Simulation summary

DFT-PBEsol predicts that TiNi₃Au₂ [Cmmm, no. 65] has a formation energy of -0.28 eV/atom.